DFT results

## Zr2Ti3Ge4 (P21/c, No. 14), biaxial ε_∥ = +0.8%, (001) plane
PET-OMat-S (machine-learned potential) results
strain energy E_s: 1.873 meV/atom
mean in-plane stress (negative in compression): 2.149 GPa

## LiCaCl3 (Cmc21, No. 36), +1.12% shear deformation between [001] and [010]
PET-MAD-S 1.6+D3(BJ) (machine-learned potential) results
strain energy E_s: 0.109 meV/atom
stress in shear: 0.160 GPa

## MgCd2Hg2Te5 (Imm2), +4.5% biaxial strain in the (001) plane, other dimensions held
PBEsol results
strain energy E_s: 32.99 meV/atom
mean in-plane stress (negative in compression): 3.175 GPa

## RuAl2 (I4/mmm, No. 139), -2% uniaxial deformation along [110]
r²SCAN results
strain energy E_s: 5.801 meV/atom
σ_uniaxial (tensile > 0): -6.724 GPa

## LuAgO2 (P63/mmc, No. 194), +3.38% shear deformation between [0001] and [1-100]
PET-OMat-S (machine-learned potential) results
strain energy E_s: 0.660 meV/atom
stress in shear: 0.379 GPa

## ordered In0.5Al0.5P0.5As0.5 (P3m1, No. 156), -3% uniaxial deformation along [1-100]
GFN1-xTB (tight binding) results
strain energy E_s: 0.117 meV/atom
σ_uniaxial (tensile > 0): 0.163 GPa

## TiNi3Ge2 (P63/mmc, No. 194), -1.6% uniaxial deformation along [0001]
SevenNet-0 (machine-learned potential) results
strain energy E_s: 1.184 meV/atom
σ_uniaxial (tensile > 0): -1.899 GPa

## Co10NiPtAl4 (Imm2, No. 44), -4.5% uniaxial deformation along [100]
SevenNet-0 (machine-learned potential) results
strain energy E_s: 16.75 meV/atom
σ_uniaxial (tensile > 0): -11.15 GPa

## FePtNi4 (Cmmm, No. 65), biaxial ε_∥ = +3%, (100) plane
SevenNet-0 (machine-learned potential) results
strain energy E_s: 8.685 meV/atom
mean in-plane stress (negative in compression): 3.580 GPa

## Na2ZnBr4 (Cmmm, No. 65), biaxial ε_∥ = -1%, (001) plane
PET-MAD-S 1.6 (machine-learned potential) results
strain energy E_s: 0.590 meV/atom
mean in-plane stress (negative in compression): -0.344 GPa

## SrNiGe2 (Cmcm, No. 63), +2.4% biaxial strain in (010), no Poisson relaxation
PET-OMat-S (machine-learned potential) results
strain energy E_s: 10.57 meV/atom
mean in-plane stress (negative in compression): 3.260 GPa

## ZrS (P4/nmm, No. 129), +2% uniaxial deformation along [100]
MACE-MPA-0 (machine-learned potential) results
strain energy E_s: 2.886 meV/atom
σ_uniaxial (tensile > 0): 2.528 GPa

## BiAlB2O6 (C2, No. 5), +1.12% shear deformation between [100] and [010]
PBEsol results
strain energy E_s: 0.175 meV/atom
stress in shear: 0.353 GPa

## C12H10Cl2HgN2O4 (P-1, No. 2), -4.5% biaxial strain in (001), no Poisson relaxation
rVV10 results
strain energy E_s: 6.969 meV/atom
mean in-plane stress (negative in compression): -2.588 GPa

## Ti2Pd3NiGe3 (Amm2, No. 38), -2.25% biaxial strain in (001), no Poisson relaxation
PET-MAD-S 1.6 (machine-learned potential) results
strain energy E_s: 17.05 meV/atom
mean in-plane stress (negative in compression): -8.505 GPa

## HfOSe (P4/nmm, No. 129), biaxial ε_∥ = -0.75%, (110) plane
MACE-MPA-0 (machine-learned potential) results
strain energy E_s: 1.733 meV/atom
mean in-plane stress (negative in compression): -2.592 GPa

## Sc3InN4 (Pm-3m), +2% biaxial strain in the (001) plane
LAK results
strain energy E_s: 10.42 meV/atom
mean in-plane stress (negative in compression): 6.854 GPa

## CuAgAl2Te4 (P1, No. 1), biaxial ε_∥ = +1%, (001) plane
SevenNet-0 (machine-learned potential) results
strain energy E_s: 1.127 meV/atom
mean in-plane stress (negative in compression): 0.609 GPa

## AgSb2F12 (P-1, No. 2), biaxial ε_∥ = +1.6%, (001) plane
r2SCAN+D3(BJ) results
strain energy E_s: 0.651 meV/atom
mean in-plane stress (negative in compression): 0.520 GPa

## luzonite Cu3AsS4, biaxial ε_∥ = +1.2%, (100) plane
PET-OMAD-S (machine-learned potential) results
strain energy E_s: 1.262 meV/atom
mean in-plane stress (negative in compression): 0.941 GPa

## MgVO3 (Cmcm, No. 63), +2.4% biaxial strain in (100), no Poisson relaxation
MACE-MPA-0 (machine-learned potential) results
strain energy E_s: 12.79 meV/atom
mean in-plane stress (negative in compression): 5.590 GPa

## triclinic CaGe2O5, -2.25% biaxial strain in (001), no Poisson relaxation
r²SCAN results
strain energy E_s: 14.01 meV/atom
mean in-plane stress (negative in compression): -8.550 GPa

## ordered LaCuAl0.5Ga2.5 (Amm2, No. 38), -2.4% uniaxial deformation along [001]
PET-OMat-S (machine-learned potential) results
strain energy E_s: 2.576 meV/atom
σ_uniaxial (tensile > 0): -1.744 GPa

## Ag3GeF7 (R3m), +3% uniaxial strain along [11-20]
SevenNet-l3i5 (machine-learned potential) results
strain energy E_s: 1.003 meV/atom
σ_uniaxial (tensile > 0): 0.750 GPa